With r2SCAN+rVV10 with HSE06 band edges, we obtain for P63/mmc Mo2GaC(0001) on Fm-3m SrO(100) (remark: this method failed a lab check: a barrier's change between two metals on one substrate) a Schottky barrier height for electrons of 1.42 eV and a Schottky barrier height for holes of 3.36 eV.
Calculations on Mo(110) on YF3(010) (β-YF3 structure) with r2SCAN+rVV10 with HSE06 band edges yield a Schottky barrier height for electrons of 3.46 eV.
With r2SCAN+rVV10 with HSE06 band edges, we obtain for an orthorhombic NiGe(101) contact on orthorhombic Ag3AsS4(010) (remark: this method failed a lab check: a barrier's change between two metals on one substrate) a Schottky barrier height for electrons of 0.38 eV and a Schottky barrier height for holes of 1.21 eV.
Calculations on a cubic FeRh(110) contact on cubic ScF3(110) with r2SCAN+rVV10 with HSE06 band edges (remark: this method failed a lab check: a barrier's change between two metals on one substrate) yield a Schottky barrier height for electrons of 2.86 eV and a Schottky barrier height for holes of 5.93 eV.